First-principles data

r2SCAN+rVV10 predicts that the etch step H2O2(g) → H2O (near the surface, with no covalent bond to it) + O (on the site's own Si and its neighbour Si), with the surface's Si-Si (the named bond) parted (the first reaction of H2O2 near the Si-Si dimer bond of (*Ge)(*Si)(*SiH)SiH; Ge in place of one of the site's Si neighbours) on (2×1) Si(100) with H on every dimer atom, one each (cell area 1.18 nm²) has a zero-point energy correction to the activation barrier, relative to the adsorbed state of -0.05 eV, a ZPVE correction to the saddle-point energy relative to isolated reactants of -0.02 eV, a ZPVE correction to the adsorption energy before reaction of 0.03 eV and a zero-point contribution to the reaction energy, referenced to the separated reactants and taken to the product of 0.05 eV.

r2SCAN+rVV10 gives the reaction O-AlMe(OiPr)* + H → O-Al(OiPr)* + CH4 (ligand's removal by a hydrogen atom; following O-H* + AlMe2(OiPr) → O-AlMe(OiPr)* + CH4; the grafted Al is bonded to one O and one OH of the surface) on α-cristobalite SiO2(101) with 4.9 single silanols per nm² (1.63 nm² cell) a ΔZPE‡ (transition state minus adsorbed state) of 0.11 eV, a ΔE_ZPE of the TS with respect to the separated reactants of 0.13 eV, a change in zero-point energy on adsorption, before reaction of 0.02 eV and a change in zero-point energy from the separated reactants to the separated products of 0.24 eV.